First-principles data

formula; space group; case; theory; remark; result; experimental value
NaCl-type CdTe; -; -; AM05; -; "density of states within about 0.2 eV of the Fermi energy 0.447 states/eV per atom; ⟨vF⟩ 5.931 10⁵ m/s"; -
Co3RuSi4; R3; -1% equibiaxial strain in (0001); DFT (PBE); -; "density of states within about 0.2 eV of the Fermi energy 0.539 states/eV per atom; DOS spin polarization near EF -44.89 %; maximum site-projected spin moment 0.290 μ_B; elastic strain energy 2.750 meV atom⁻¹; average in-plane stress (σxx + σyy)/2 (tensile > 0) -3.863 GPa"; -
NbHf2N3; P-3m1; -; revPBE; -; density of states within about 0.2 eV of the Fermi energy 0.325 states/eV per atom; -
SnHfO2Te2; Cmmm; under 16 GPa pressure; DFT (PBE); -; density of states within about 0.2 eV of the Fermi energy 0.236 states/eV per atom; -
CdSr3; Fm-3m; -; LDA+SOC; -; "density of states within about 0.2 eV of the Fermi energy 1.016 states/eV per atom; ⟨vF⟩ 2.675 10⁵ m/s"; -
YBaSiH; P-6m2; -; revPBE; doubtful; density of states within about 0.2 eV of the Fermi energy 0.067 states/eV per atom; -
L12 PtFe3; Pm-3m; -; DFT (PBE); -; "density of states within about 0.2 eV of the Fermi energy 1.122 states/eV per atom; ⟨vF⟩ 3.090 10⁵ m/s; DOS spin polarization near EF -60.99 %; maximum site-projected spin moment 2.720 μ_B"; ordered moment 2.7 μB (ordered fcc, for Fe)
BiRbO3; Pm-3m; under uniaxial strain of -2.4% in the [110] direction; DFT (PBE); -; density of states within about 0.2 eV of the Fermi energy 0.396 states/eV per atom; -